Calculated properties

When a (10-10) slab of La2PdAl6 in P-3m1, no. 164 (5.2 Å film) is calculated with DFT-r2SCAN, the mean distance to the nearest neighbour is 2.696 Å, the distance between the film's outermost nuclei is 3.666 Å and the shortest distance between two atoms is 2.461 Å.
We ran DFT-r2SCAN on a (001) slab of Sc6MnGa5 in Immm, no. 71 (20.8 Å film) and found that its mean distance to the nearest neighbour is 2.815 Å, its distance between the film's outermost nuclei is 18.68 Å and its shortest distance between two atoms is 2.785 Å.